First-principles data

compound	symmetry	case	method	remark	surface energy [J m⁻²]
Tm₄NiHg	F4̄3m	(110) face, NM calculation	DFT-r2SCAN	-	1.27
Sc₂Ti₂O₇	C2/m	(201̄) face	DFT-r2SCAN	-	1.10
MgCd7Te8	F-43m	(100) surface	r2SCAN+rVV10	-	0.45
KCuZnTe₂	I4̄m2	(103) face	r2SCAN+rVV10	may be polar	0.33
CdIn2SiAs4	I-42m	(110) surface	r2SCAN+rVV10	-	0.74
Ti2NbBi	P42/mmc	(221) surface	DFT-r2SCAN	-	1.47
BaLaO	P4/nmm	(102) surface	r2SCAN+rVV10	-	0.54
SrPtZn	Pnma	(101) face	DFT (LDA)	-	0.78
YSbTe	Pnma	(102) surface	DFT-r2SCAN	may be polar	0.57
Ba2UN3	Cmme	(001) surface	DFT-r2SCAN	-	0.41
Bi4GeSe7	P-3m1	(10-12) surface	r2SCAN+rVV10	-	0.48
Hg4Se3S	P-4m2	(100) surface	r2SCAN+rVV10	-	0.32
monoclinic Ba₂BiTaO₆	-	(110) face	DFT-r2SCAN	perhaps lowered by a distortion	0.65
Ti₃N₂	R3̄c	(112̄0) face	DFT-r2SCAN	-	2.70
C-type AlP₃O₉	-	(021) face	DFT-r2SCAN	may be polar	1.20
MgSi₂₃	Pm3̄n	(110) face	DFT-r2SCAN	-	1.16